DFT results

According to DFT-r2SCAN, Ti<sub>2</sub>Fe<sub>3</sub>Al (P6<sub>3</sub>/mmc, no. 194) has a bulk modulus of 141 GPa. According to r²SCAN+U, Ac₂TiMoO₆ (actinium titanium molybdenum oxide) (P2₁/c, No. 14) has a bulk modulus of 163 GPa.